Computed values

1. F₈Hg₂NaTa (P2/m): HSE06 ΔHf -2.7 eV/atom
2. LiNbMoO6 (Pc): r2SCAN ΔHf -2.4 eV/atom
3. Bi₂Po₂S (R-3m): r2SCAN+rVV10 ΔHf -0.3 eV/atom
4. Cl₄O₃W₂ (C2/m): r2SCAN+D4 ΔHf -1.7 eV/atom
5. Ag2Cd5In4Se12 (P21): r2SCAN+rVV10 ΔHf -0.6 eV/atom
6. CoV (Pm-3m): r2SCAN ΔHf -0.2 eV/atom
7. PtAg (P-6m2): r2SCAN ΔHf -0.1 eV/atom
8. thorium nitride iodide (P4/nmm): rev-vdW-DF2 ΔHf -1.9 eV/atom